Computed values

With r²SCAN-D4//PBE0-D3(BJ), we obtain for the gas-phase reaction PH2F → PH + HF (remark: not checked against measurements; the program warned about an electronic state; the products need a change of spin) an activation enthalpy at 298 K (one step) of 299.9 kJ/mol.

Calculations on the gas-phase ligand-exchange reaction SiH2Cl2 + Al(C2H5)3 → SiHCl2CH2CH3 + AlH(C2H5)2 with PW6B95-D3(BJ)//ωB97X-D3(BJ) (remark: not checked against measurements) yield an activation enthalpy at 298 K (from separated reactants, singlet path) of 41.1 kJ/mol.

Calculations on the protonolysis reaction MoO2Cl2(g) + HCOOH(g) → MoO2(HCOO)Cl(g) + HCl(g) with ωB97M-V//ωB97X-D3(BJ) (remark: this method missed its lab check on activation energies) yield an activation enthalpy at 298 K (from separated reactants, singlet path) of 22.8 kJ/mol.

Calculations on the vapor-phase conversion of Si(CH3)3(N(CH3)2) to SiH(CH3)2(N(CH3)2) through ligand exchange with Si2H6 (coproduct CH3SiH2SiH3) with ωB97M-V//ωB97X-D3(BJ) (remark: not checked against measurements) yield an activation enthalpy at 298 K (from separated reactants, singlet path) of 273.7 kJ/mol.

Calculations on the gas-phase reaction BH2N(CH3)2 → BN(CH3)2 + H2 with optB88-vdW//PBE0-D3(BJ) (remark: the same calculation in ωB97M-V missed its lab check on main-group barriers) yield an activation enthalpy at 298 K (one step) of 359.7 kJ/mol.

With RPBE//PBE0-D3(BJ), we obtain for the gas-phase reaction Sc(Me-amd)Cp2 → Sc(CH3)Cp2 + CH3NCNCH3 (Me-amd: N,N'-dimethylacetamidinate) (remark: the same calculation in ωB97M-V missed its lab check on main-group barriers; a bond opens before this saddle, over an unknown barrier) an activation enthalpy at 298 K (one step) of 214.8 kJ/mol.

Calculations on the gas-phase reaction AlH2(CH3O) → AlH3 + HCHO with r²SCAN-D4//PBE0-D3(BJ) (remark: the same calculation in ωB97M-V missed its lab check on main-group barriers; the saddle lies below the separated products) yield an activation enthalpy at 298 K (one step) of 176.7 kJ/mol.

With PW6B95-D3(BJ)//ωB97X-D3(BJ), we obtain for the gas-phase reaction Si(CH3)3(OCH3) + HOSiH2OSiH2OH → Si(CH3)3(OSiH2OSiH2OH) + CH3OH (second reactant: a molecular model of a pair of neighbouring silanols; surface modeled: silica) (remark: not checked against measurements; a proton relay through the neighboring OH wasn't searched, and can be far lower) an activation enthalpy at 298 K (from separated reactants, singlet path) of 87.8 kJ/mol.